DFT results

With r2SCAN molecular dynamics, we obtain for the C primary knock-on atom (PKA) in carbon (space group Fd-3m) (184-atom cell, T = 0 K, struck atom bound to 4 C atoms, initial momentum tilted about 3° from [100] and 52° from the direction of a bonding partner, C atom 3.5 Å forward along the recoil axis at a lateral offset of 0.2 Å) a maximum displacement of the primary knock-on atom after a recoil of 11.9 eV of 0.85 angstrom, a maximum displacement of the primary knock-on atom after a recoil of 17.2 eV of 1.15 angstrom, a maximum displacement of the primary knock-on atom after a recoil of 20.6 eV of 1.47 angstrom, a maximum displacement of the primary knock-on atom after a recoil of 24.8 eV of 1.82 angstrom, a maximum displacement of the primary knock-on atom after a recoil of 29.7 eV of 2.11 angstrom and a maximum displacement of the primary knock-on atom after a recoil of 32.6 eV of 3.15 angstrom.
With r2SCAN molecular dynamics, we obtain for the Al primary knock-on atom (PKA) in aluminum oxide (structure: corundum, PKA coordination: 6 O, cell: 190 atoms, temperature: 0 K, recoil angle to [10-10]: ~3°, angle from head-on to a bonded neighbor: 37°, impact parameter: 0.6 Å (Al atom 2.7 Å ahead)) a maximum displacement of the primary knock-on atom after a recoil of 11.9 eV of 0.99 angstrom, a maximum displacement of the primary knock-on atom after a recoil of 17.2 eV of 1.27 angstrom, a maximum displacement of the primary knock-on atom after a recoil of 20.6 eV of 1.37 angstrom, a maximum displacement of the primary knock-on atom after a recoil of 24.8 eV of 1.49 angstrom, a maximum displacement of the primary knock-on atom after a recoil of 29.7 eV of 1.61 angstrom and a maximum displacement of the primary knock-on atom after a recoil of 35.7 eV of 1.75 angstrom.
With r2SCAN molecular dynamics, we obtain for the As primary knock-on atom (PKA) in gallium(III) arsenide (space group F-43m) (coordination 4 Ga, 144-atom box, 0 K, recoil angle ≈3° to [110] and 33° to a PKA-to-neighbor bond vector, impact parameter b = 0.2 Å for As 4.0 Å ahead) a maximum displacement of the primary knock-on atom after a recoil of 6.91 eV of 1.61 angstrom, a maximum displacement of the primary knock-on atom after a recoil of 8.29 eV of 1.86 angstrom, a maximum displacement of the primary knock-on atom after a recoil of 9.95 eV of 2.12 angstrom, a maximum displacement of the primary knock-on atom after a recoil of 11.9 eV of 2.45 angstrom, a maximum displacement of the primary knock-on atom after a recoil of 14.3 eV of 3.01 angstrom and a maximum displacement of the primary knock-on atom after a recoil of 17.2 eV of 4.89 angstrom.
Calculations on the O primary knock-on atom (PKA) in hafnia (monoclinic baddeleyite lattice (a < b < c, β = 99°), recoil atom with 4-fold Hf coordination, simulation box of 192 atoms at 0 K, initial velocity roughly 3° from [001] and 50° from the vector to a bonded neighbor, along a line passing 0.2 Å from the O atom 2.6 Å in front) with r2SCAN molecular dynamics yield a maximum displacement of the primary knock-on atom after a recoil of 11.9 eV of 1.32 angstrom, a maximum displacement of the primary knock-on atom after a recoil of 17.2 eV of 1.98 angstrom and a maximum displacement of the primary knock-on atom after a recoil of 18.8 eV of 2.34 angstrom.